Calculated properties

When a free-standing (011) slab of polar orthorhombic (Pca21) Hf0.5Zr0.5O2 with 4 cation layers (polar axis along c, alternating Hf and Zr planes, 3 H2O adsorbed on each surface and 1 H⁺ transferred from the positive to the negative surface per 37 Å² cell) is calculated with r2SCAN+rVV10 (remark: not checked against measurements), the surface energy σ (mean of both faces, relative to the crystal and free H2O at 0 K) is -0.11 J m-2 and the energy with respect to the bulk monoclinic (P21/c) phase and isolated H2O at 0 K is -28.0 meV per cation.